Computed values

compound & space group & functional & color coordinate L* & a* value & CIE 1976 b* coordinate & colour coordinate C* (CIELAB) \\
\hline
tetragonal Au₆GaBi & P4/mmm, No. 123 & DFT (r2SCAN) & 87 & 0.00 & 8 & 8 \\